Simulation summary

| compound | space group | system | functional | remark | result |
|---|---|---|---|---|---|
| amorphous In-Zn oxide (In:Zn = 1:5) | - | O atom (neighbours Zn at 1.95 Å (which has 4 O), Zn at 2.01 Å (4 O), Zn at 2.01 Å (4 O), In at 2.19 Å (5 O)), defect-free, quenched sample 2, 1 eV broadening, energy scale calibrated to ZnO's measured peak | r²SCAN with a full core hole | not checked against measurements; a learned potential made the glass | O K-edge absorption cross section at the 1st of 4 peaks 0.97 Mb; O K-edge XANES peak height (absolute cross section, 2nd of 4 peaks) 0.89 Mb; maximum cross-section of the 3rd of 4 peaks in the O K-edge absorption spectrum 0.50 Mb; cross section at the 4th of 4 maxima in the O K-edge XANES 0.44 Mb |
| bare β-Ga2O3(010) | - | surface Ga atom (bonded to 3 O, and to F of the adsorbate; 0.3 Å below the adsorbate-free surface's top heavy atom; one of 2 alike) beside reacted SiF4 (split into F3Si (on Ga and O) and F (on Ga)), coverage 0.73 per nm² | r²SCAN ΔSCF on r²SCAN+rVV10 geometries | its lab check passed, but had no case like this; the surface is metastable, as it has a lower form; its calibration, in a metal, may not carry over; other products may be lower | Ga 2p3/2 core ionization energy (relative to the vacuum level of the surface with no adsorbate, calibrated using one experimental peak) 1123.61 eV |
| cubic yttrium oxide | Ia-3 | pair made of a substitutional germanium impurity at the yttrium site and a substitutional zirconium impurity at the yttrium site (GeY–ZrY), charge +1, spin 1/2, on the Y site with 6 O at a mean 2.28 Å and the Y site with 6 O at a mean 2.28 Å, about C1 symmetry, nucleus: Ge with 3 O at 1.84 to 1.90 Å, part of the defect and with the most spin | HSE | this charge is never the stable one; the isotropic part lacks core polarization | isotropic ⁷³Ge hyperfine constant -852 MHz; ⁷³Ge axial hyperfine parameter b (defined by A∥ = a + 2b) -16.1 MHz |
| a Si vacancy near the interface of SiO2 on Si0.75Ge0.25(110) strained to Si | - | 8.7 Å into the Si0.75Ge0.25 from interface 1, at a site bonded to 4 Si | TASK | one site in one model; a nearby site is lower; a lower state of another sort isn't counted; not converged with the cell's size; the same calculation in HSE06 missed its lab check | effective electron correlation energy, U_eff, of the defect in charge state +1 0.17 eV; effective electron correlation energy, U_eff, of the defect in charge state 0 0.79 eV |
| HfO₂(-111) (monoclinic, hydroxylated, 2.3 terminal OH nm⁻² + 2.3 bridging OH nm⁻²) | - | surface Hf atom (bonded to 7 O, and to N of the adsorbate; 1.9 Å below the adsorbate-free surface's top heavy atom) beside reacted W(NtBu)2(NMe2)2 (turned into C12H31N4OW (with OH from the slab, on Hf and O)), 0.57 nm⁻² coverage | r²SCAN ΔSCF on r²SCAN+rVV10 geometries | its lab check passed, but had no case like this; its calibration, in a metal, may not carry over; other products may be lower; less sure for a transition metal in a compound | Hf 4f7/2 core ionization energy (relative to the vacuum level of the surface with no adsorbate, calibrated using one experimental peak) 21.47 eV |
| rhombohedral InGaZnO₄ (R3m) with Br substituting for 6.25% of the O (3.1×10²¹ dopants per cm³) | - | crystal with Ga and Zn in separate layers, periodic array of neutral dopants, site beside 1 Ga and 3 Zn, at the undoped r2SCAN lattice, site symmetry 3m | r²SCAN | not checked against measurements; the structure may be peculiar to so small a cell | average distance from Br to its nearest neighbors 2.393 Å; shortest distance from Br to an atom in its first coordination shell 2.363 Å; longest first-neighbour distance around the bromine atom 2.482 Å; off-site displacement of the bromine atom 0.29 Å; mean undoped-host bond length at the substitution site 1.988 Å; mean normal strain (εxx + εyy + εzz)/3 on freeing the cell 1.992 % |
| clean Au(111) surface | - | etch step CH3Cl(g) → CH3 (on 1 Au) + Cl (on 3 Au) (CH3Cl breaking its C-Cl bond), 1.16 nm² supercell | RPBE//r²SCAN+rVV10 | not checked against measurements | Ea from the adsorbed state 1.83 eV; transition state energy with respect to the separated reactants 2.05 eV; reverse barrier 1.30 eV; overall barrier (largest rise from any state to a later one) 2.05 eV |
| splitting of surface-bound N₂H₄ into 2 surface-bound NH₂ fragments on molybdenum(321) with a pre-existing fluorine coverage of 10.8 atoms per nm² | - | supercell area of 1.11 nm² | harmonic transition-state theory on r²SCAN+rVV10//rev-vdW-DF2 | the same calculation in rev-vdW-DF2 missed its lab check on clean surfaces' barriers | log₁₀(k_−1/s⁻¹), reverse step, per site with θ = 1 for each reacting adsorbate, T = 300 °C -13.2 |
| hydroxylated anatase TiO2(001), with 4.7 terminal OH per nm² | - | Mg atom (in C5H5Mg; bonded to 5 C, and to 3 O of the surface) of the adsorbed product of the step O-H* + MgCp2 → O-Mg(C5H5)* + CpH, coverage 0.78 per nm² | PBEsol ΔSCF on r²SCAN+rVV10 geometries | not checked against measurements; the real surface's full reconstruction is left out; the product may have lower forms | Mg 2p3/2 BE shift referenced to Mg bonded to 10 C in the free bis(cyclopentadienyl)magnesium molecule -1.16 eV |
| GaN(0001) surface with 3/4 ML NH₂ and 1/4 ML NH₃ atop Ga, after substitution of Cl for 8.6 NH₂ per nm² | - | 1.05 nm² supercell | r²SCAN+rVV10 | the polar slab has an unscreened field | vacuum level offset between the modified and unmodified surfaces (modified minus unmodified), referenced to the bulk-like region of the slab 1.92 eV |
| one Cu adatom at the A step of Re(0001), the step with a square microfacet | - | - | GGA-PBEsol | the same calculation in r2SCAN+rVV10 missed its lab check on metal adatoms | ΔE_ads at the bottom of the step, from the free atom (negative for exothermic adsorption) -4.464 eV |
| amorphous gallium zinc oxide with an atomic Ga:Zn ratio of 1:5 | - | Zn atom (bonded to 4 O; 3.92 Å from the defect) at an O vacancy holding two H (charge 0; as two H on metals; the missing O was bonded to 1 Ga and 3 Zn; nearest metals Zn at 1.6 Å, Ga at 2.0 Å, Zn at 2.2 Å, Zn at 2.3 Å and Ga at 3.3 Å) | LAK on r²SCAN geometries | such values missed their lab check; a learned potential made the glass; the sign means little, as η is near 1 | ⁶⁷Zn quadrupolar coupling constant C_Q -12.7 MHz |
| gaseous SiCpH2 | - | name: (cyclopentadienyl)dihydridosilicon | r²SCAN-D4//ωB97X-D3(BJ) | not checked against measurements | EA_adiab 1.47 eV; anion VDE 2.17 eV |
| H₃PO₄-induced Si–N bond scission at the SiF₂-NH unit of the silicon nitride model ring SiF₂NH(SiH₂NH)₃ in water | - | 3 additional explicit water molecules, 1 M etchant, associative mechanism | ωB97M-V/SMD//B3LYP-D4 | this method missed its lab check; ωB97M-V's Si-N barriers are far below those from measured etch rates | maximum Gibbs energy rise from the reactants or any minimum to a later transition state at 25 °C 49.3 kJ/mol; log10 of the Eyring rate constant per bond (s⁻¹) at 25 °C and 1 M etchant 4.2; per-bond log_10(k_TST/L mol⁻¹ s⁻¹) at 25 °C in the dilute limit 4.2 |
| Al(CH₃)₂Cl adsorbed on the Al-terminated Al₃Ti(110) surface pre-covered by 6.4 I nm⁻² | - | supercell area of 1.4 nm² | optB88-vdW//rev-vdW-DF2 | the same calculation in rev-vdW-DF2 missed its lab check on clean surfaces; the surface itself rearranges; the layer rearranges into a lower form than its reference; an adsorbed state may be short-lived; an adsorbate has partly split; it binds differently on the clean surface | adsorption energy relative to that on the clean surface (positive = destabilized) 0.46 eV |
| CdF₂(111) surface | - | reaction Cd* + 2 F* + 2 CO(g) → Cd vacancy + CdF2(CO)2(g) at a top Cd atom (originally bonded to 7 F), 1.50 nm² supercell | ωB97M-V//r²SCAN+rVV10 | not checked against measurements | overall reaction energy, normalized per atom removed 4.34 eV |